Computed values

r²SCAN on HSE06 geometries gives the Zr_Hf-Ti_Hf complex in ferroelectric orthorhombic hafnium oxide (charge -1, spin 1/2, about C1 symmetry, nucleus: Ti with 7 O at 2.03 to 2.39 Å, part of the defect and with the most spin) (remark: the electron may be partly the host's own) a spin density integrated over the atom's Voronoi cell of 0.891 electrons.
HSE06 predicts that a complex of a vanadium dopant on a Si site and a Cl dopant on a C site in 4H-silicon carbide (4H polytype, charge +3, spin 1/2, on the quasi-cubic site of C and the quasi-cubic site of Si, about Cs symmetry, nucleus: V with 4 C at 1.88 to 2.22 Å, 1 Cl at 2.47 Å and 3 Si at 2.57 to 2.62 Å, part of the defect and with the most spin) has a spin density integrated over the atom's Voronoi cell of 0.973 electrons, a spin-up minus spin-down s occupation in the atom's PAW sphere of 0.007 electrons and an atomic d spin population ρ_d (PAW sphere) of 0.946 electrons.